First-principles data

DFT-r2SCAN predicts that K2SeBr6 (space group Fm-3m) (-1% uniaxial strain along [110]) has a theoretical density of 3.680 g cm⁻³, a mean nearest-neighbour distance of 2.821 Å, a distance from potassium to the closest atom in its first coordination shell of 3.673 Å, a longest K bond length in the first coordination shell of 3.712 Å and a mean transverse strain ε$_{trans}$ of 0.262 %.
DFT-r2SCAN gives Si$_{7}$Sn (space group Amm2, #38) ((001) in-plane biaxial strain of +1%) an a-axis lattice constant of 3.983 Å, a b-axis lattice constant of 7.976 Å, a lattice constant c of 11.09 Å, a theoretical density of 2.974 g cm⁻³, a mean nearest-neighbour distance of 2.390 Å and a distance from tin to the closest atom in its first coordination shell of 2.515 Å.